Calculations on hexagonal strontium digallide (space group P6/mmm) (+4.5% uniaxial strain along [1-100]) with GGA-PBEsol (remark: doubtful) yield an energy difference ΔE with respect to the unstrained lattice of 16.41 meV per atom.
With HSEsol, we obtain for elemental bismuth-IV (-3% uniaxial strain along [010]) (remark: doubtful) an energy difference ΔE with respect to the unstrained lattice of 4.790 meV per atom.